dissociation of adsorbed SiF2 into adsorbed SiF and F on W(110)
functional: optB88-vdW//rev-vdW-DF2
remark: not checked against measurements
reaction energy (each species adsorbed separately): -0.38 eV

Hf0.5Zr0.5O2 in the orthorhombic Pbcn structure with 6.25% Gd and 6.25% Ta substitution on the cation sublattice, fully relaxed Hf14Zr14Gd2Ta2O64 supercell, one special quasi-random structure
functional: HSE06 on r2SCAN+rVV10 geometries
remark: not checked against measurements; 4f levels left out
highest filled level relative to the polar Pca21 phase's (aligned at the anions): -0.32 eV
lowest empty level relative to the polar Pca21 phase's (aligned at the anions): 0.19 eV

HCOOH* → HCO* + OH* on Ir(211)
functional: optB88-vdW//rev-vdW-DF2
remark: not checked against measurements
reaction energy (each species adsorbed separately): -0.88 eV

gaseous AlH(NMe3), name: hydrido(trimethylamine)aluminium
functional: CCSD(T)//ωB97X-D3(BJ)
remark: not checked against measurements; more diffuse functions might bind the anion more; the ion is at best metastable; a dipole-bound anion wouldn't show in this basis
adiabatic electron affinity (the anion is in loosely held pieces): -0.41 eV

bare W(110) versus methylated amorphous SiO2 (a model of SiOCH), with 2.8 Si-CH3 and 1.4 OH per nm², initial uptake of pentakis(dimethylamido)tantalum after the inhibitor acetylacetone (enol) (100 Pa; a full layer wherever it stays), P_prec = 10 Pa
functional: transition-state theory on optB88-vdW//r2SCAN+rVV10 (no better than guessing on published processes)
remark: r2SCAN+rVV10 missed its lab check on sticking probabilities; first steps on ideal surfaces, not a film's selectivity; one patch of a glass that a learned potential made; the slab may have a lower form; this approach missed its lab check on selectivity; uptake on W(110) may be too low
log10 of the uptake rate on W(110) over that on SiOCH (150 °C): -60.2
log10 of the uptake rate on W(110) over that on SiOCH (250 °C): -50.6
log10 of the uptake rate on W(110) over that on SiOCH (350 °C): -44.1

gas-phase reaction SnH3(OiPr) → SnH2(OiPr) + H
functional: r2SCAN-D4//PBE0-D3(BJ)
bond dissociation enthalpy at 298 K: 293.6 kJ/mol

EtNH2 adsorbed on a free monolayer of MoS2, coverage 0.72 per nm², intact
functional: HSE06-D3//r2SCAN+rVV10
remark: not checked against measurements
adsorption energy (negative if bound): -0.40 eV

fluorinated wz-ZnO(10-10), 11.9 F nm⁻², top Zn atom (originally bonded to 4 F and 1 O) carrying 1 HCOO (the surface has 1 F fewer), 1.34 nm² surface cell
functional: r2SCAN+rVV10
remark: the surface is metastable, as it has a lower form
Bader charge of the Zn atom: 1.43 e
total Bader charge of the ligands: -0.67 e
outward displacement of the Zn atom: 0.07 Å
length of the Zn atom's shortest bond to the surface: 1.94 Å
number of the Zn atom's remaining bonds to the surface: 4

the reaction Ru(acac)2(CO)* → Ru(acac)2* + CO* on Ru(0001), acac: acetylacetonate
functional: r2SCAN+rVV10//rev-vdW-DF2
remark: this method puts whole depositions too far uphill
reaction energy (each species adsorbed separately): -0.13 eV

gas-phase ion-pair formation e⁻ + B(allyl)Cl2 → B(allyl)Cl⁺ + Cl⁻ + e⁻
functional: ωB97M-V//ωB97X-D3(BJ)
remark: not checked against measurements
thermochemical threshold energy at 0 K: 8.10 eV

F on O's site in amorphous In-Ga-Zn oxide (In:Ga:Zn = 5:1:6), at an O site originally bonded to Zn at 1.97 Å, In at 2.05 Å, In at 2.12 Å, Zn at 2.33 Å, Fermi level at the conduction band minimum, against ½F2 and ½O2
functional: HSE06
remark: a learned potential made the glass; not checked against measurements; one site in one model
formation energy (charge +1): -1.32 eV

SiBCN glass (H atomic fraction 8%, model stoichiometry Si28B24N54C8H10), reaction Si-C + NH3 → Si-NH2 + H-C of one molecule with one Si-C bond, representative scissile bond of 1.88 Å, attacked Si center bearing 3 N and 1 C, departing C bearing 1 B and 3 Si, angled 77°, 99° and 115° from that bond
functional: transition-state theory on r2SCAN+rVV10
remark: not checked against measurements; the glass is a bond-switching model; other bonds change too; this glass's gap and easiest reactions may be those of defects; may be several orders of magnitude too high; the highest of 2 saddles; the H passes by way of another atom; a higher saddle may lie on the way; the search may have missed a lower form; counted from a lower form of the glass; no tunnelling or back reaction
log10 of the rate per bond in s⁻¹ (in equilibrium with the gas at 1 bar, 25 °C): -49.2